With optPBE-vdW, we obtain for a vanadium-on-Mn substitution in tetragonal CrMnAs (P4/nmm, No. 129) (sublattice concentration 1/8) (remark: doubtful: it includes the strain energy of another functional's geometry) a substitution energy of -0.3 eV.
With PET-OMat-S (machine-learned potential), we obtain for the point defect Ag<sub>Au</sub> in trigonal Mg<sub>3</sub>Au (P31m, No. 157) (sublattice concentration 1/18) a substitution energy of 1.1 eV.
Calculations on the point defect Hg<sub>In</sub> (12-fold site) in tetragonal LaMnIn<sub>5</sub> (P4/mmm, No. 123) (sublattice concentration 1/20) with WC (remark: doubtful: it includes the strain energy of another functional's geometry) yield a substitution energy of -0.3 eV.
Calculations on Au substituting for Ag in Ba3Ag2 (R-3) (1 in 12) with r²SCAN yield a substitution energy of -1.1 eV.
Calculations on Zn substituting for Al in Zr3Ta2AlC2 (P3m1) (1 in 4) with PET-MAD-S 1.6 (machine-learned potential) yield a substitution energy of 0.7 eV.
With GAM, we obtain for the point defect W<sub>Pd</sub> in MoSi2-type Ti<sub>2</sub>Pd (sublattice concentration 1/9) (remark: doubtful: it includes the strain energy of another functional's geometry) a substitution energy of 1.7 eV.
With GGA-PBEsol, we obtain for the point defect Te<sub>Mg</sub> in geikielite (MgTiO<sub>3</sub>) (sublattice concentration 1/8) a substitution energy of 8.0 eV.
Calculations on the point defect B<sub>C</sub> in hexagonal Hf<sub>4</sub>C<sub>2</sub>SbTe (P-6m2, No. 187) (sublattice concentration 1/8) with rVV10 yield a substitution energy of 0.3 eV.